compound & space group & system & method & E$_{surf}$ [J/m^2] \\
\hline
(100) Sn$_{2}$Nb$_{2}$O$_{7}$ surface & P1, No. 1 & - & r²SCAN+rVV10 & 0.50 \\
TcN & Pm-3m & (110) surface & r²SCAN & 1.61 \\